## Sc3PdAl3Si2 in P-62m
r²SCAN results
formation enthalpy: -0.85 eV per atom

## CaTaO3 in P4/mbm
LDA results
formation enthalpy: -3.19 eV per atom

## FeNbF6 in Fm-3m
PET-OMat-S (machine-learned potential) results
bulk modulus K: 72 GPa

## dipotassium disulfide (KS) in P63/mmc
MS2 results
atomic volume: 30.2 Å^3/atom

## ordered Hg0.6Zn0.4Te in I-4m2, +2.4% uniaxial strain along [001]
BEEF-vdW results
remark: doubtful: the result may have an error that comes from the set-up or the analysis
lowest zone-center optical phonon frequency (negative if imaginary): -59.35 cm-1

## Zr5Co in P4/mmm, +4.5% shear strain between [100] and [001]
HSE06 results
calculated E_gap: 0.00 eV

## PtMnS4 in P2/m
rVV10 results
remark: not the ground state
net spin moment: 0.49 Bohr magnetons per atom

## TiZnBi in I4/mmm
LDA results
atomic volume: 19.4 Å^3/atom

## SnGeSi2O8 in C2/m
HSE06 results
calculated lowest direct bandgap: 4.684 eV

## FrZnI3 in P63/mmc
HSE06 results
calculated E_gap: 2.90 eV

## Ca2In3Sn in Cm
PET-OMAD-S (machine-learned potential) results
remark: without LO-TO splitting
maximum zone-center phonon frequency (no LO-TO splitting): 181 cm-1

## ZrSnBr8 in P2
r2SCAN+D3(BJ)-ATM results
remark: without LO-TO splitting
maximum zone-center phonon frequency (no LO-TO splitting): 284 cm-1